Simulation summary

a-SiO2 (4.1 OH/nm²), dicarbonyl(cyclopentadienyl)(ethyl)ruthenium adsorbed on a full inhibitor layer of (dimethylamino)trimethylsilane (bound by SiMe3(NMe2) + H* → SiC3H9* + C2H7N; 2.8 per nm²), less one molecule per cell,, 1.45 nm² cell / transition-state theory on ωB97M-V//r2SCAN+rVV10 (remark: not checked against measurements; one patch of a glass that a learned potential made; the slab has a lower form; with estimated vibrations) / Arrhenius activation energy of molecular desorption (250 °C): 0.66 eV / log10 of the rate constant of molecular desorption in s⁻¹ (150 °C): 10.1 / log10 of the rate constant of molecular desorption in s⁻¹ (250 °C): 11.6 / log10 of the rate constant of molecular desorption in s⁻¹ (350 °C): 12.6